HSE06 gives theta-CuAl2 (I4/mcm) (remark: not checked against measurements) a (ρ₀λ)_a, constant mean free path of 8.29 ×10⁻¹⁶ Ω m², a ρ₀λ product along c (constant mean free path approximation) of 6.74 ×10⁻¹⁶ Ω m² and a directionally averaged resistivity–mean free path product, constant-λ approximation of 7.70 ×10⁻¹⁶ Ω m².

r2SCAN predicts that Nb6Zn7 (R-3m) (r2SCAN structure) has a (ρ₀λ)_a, constant mean free path of 36.7 ×10⁻¹⁶ Ω m², a ρ₀λ product along c (constant mean free path approximation) of 24.6 ×10⁻¹⁶ Ω m² and a resistivity-mean free path product ρλ in the constant-λ approximation (from the orientationally averaged conductivity) of 31.6 ×10⁻¹⁶ Ω m².